Calculated properties

Q: What does DFT-r2SCAN give for the (11$\bar{2}$) facet of Li$_2$AgF$_5$ (C2/m) (remark: may be polar)?
A: The surface energy per unit area is 0.26 J/m².

Q: What does DFT-r2SCAN give for Sc$_3$Pb (I4/mmm)?
A: The maximum local magnetic moment is 0.28 μ_B, the magnetic polarization J is 0.12 T, the absolute DOS spin polarization at E$_F$ is 68 % and the energy of the lowest non-ferromagnetic order relative to the ferromagnetic state is 5 meV per magnetic atom.

Task: estimate the diffusion Monte Carlo on cohesion (with LDA's fixed nodes) result for Sr$_3$B$_2$N$_4$ (Pm$\bar{3}$m).
Answer: atomisation energy per atom calculated with diffusion QMC 5.30 eV per atom

Q: What does DFT-r2SCAN give for ZrTa$_2$N (P4/nmm)?
A: The bulk elastic modulus is 216 GPa.

Task: estimate the r2SCAN+DMFT at 600 K with a fixed double counting, paramagnetic result for Fe3Pt4Al (Pmmm).
Answer: paramagnetic DMFT band gap 0.0 eV, DMFT local moment μ$_{loc}$ (instantaneous) 2.748 μ_B and long-time μ$_{loc}$ (DMFT) 2.49 μ_B

Q: What does r2SCAN+rVV10 give for the (110) surface of (HI)(I2) (P-1) (remark: perhaps lowered by a distortion)?
A: The surface energy per unit area is 0.17 J/m².

Task: estimate the DFT-r2SCAN result for Sr$_2$Cu$_2$CoO$_2$S$_2$ (I4/mmm).
Answer: magnetic polarization J 0.00 T

Q: What does DFT-HSE06 give for TaVO4 (Cmmm)?
A: The maximum local magnetic moment is 1.55 μ_B, the magnetic polarization J is 0.00 T and the energy of the lowest non-ferromagnetic order relative to the ferromagnetic state is -4 meV per magnetic atom.

Task: estimate the DFT-r2SCAN result for CaBi2O5 (Pbca).
Answer: formation energy from the elements -1.67 eV per atom

Task: estimate the DFT-r2SCAN result for Sr6Ga3O (Cmc21).
Answer: maximum local magnetic moment 0.39 μ_B, magnetic polarization J 0.00 T, absolute DOS spin polarization at E$_F$ 0.00 % and energy of the lowest non-ferromagnetic order relative to the ferromagnetic state -22 meV per magnetic atom

Q: What does diffusion Monte Carlo on cohesion (with LDA's fixed nodes) give for Ba$_2$PBr (R$\bar{3}$m)?
A: The atomisation energy per atom calculated with diffusion QMC is 3.99 eV per atom.

Task: estimate the DFT-r2SCAN result for Ti$_6$O$_2$N (P$\bar{3}$1m).
Answer: total magnetic moment per atom 0.00 μB/atom

Q: What does spin-polarised G0W0@HSE06 (with r2SCAN+U's spin-orbit coupling added) give for LaCuO$_3$ (Pm$\bar{3}$m)?
A: The energy separation between spin-up and spin-down conduction band minima from one-shot GW on HSE06 with spin-orbit interaction is 0.00 eV, the fundamental gap from one-shot GW on top of HSE06 including spin–orbit effects is 2.07 eV and the separation between the CBM and the lowest empty d state in spin-orbit-corrected one-shot GW starting from HSE06 is 0.00 eV.

Q: What does DFT-r2SCAN give for the (100) surface of MgSc2S4 (Fd-3m) (remark: may be polar)?
A: The surface energy per unit area is 0.89 J/m².

Q: What does G0W0@r2SCAN give for MgIn$_2$C$_2$ (P$\bar{3}$m1)?
A: The calculated difference between the direct and fundamental G0W0 band gaps without excitonic effects is 0.00 eV.

Q: What does DFT-r2SCAN give for A15 Mo$_3$Ge?
A: The exothermicity of reaction with solid S is 1.38 eV per S atom and the relative mass increase Δm/m$_0$ for the first S uptake step is 44.5 %.